Computed values

formula, space group, theory, remark, "energy of mixing ΔE_mix (reference states: PbF3 and PbCl3, both in space group Fm-3m) [meV/atom]"
Pb2ClF5, "I4mm, tetragonal", HISS, doubtful: it includes the strain energy of another functional's geometry, -2.123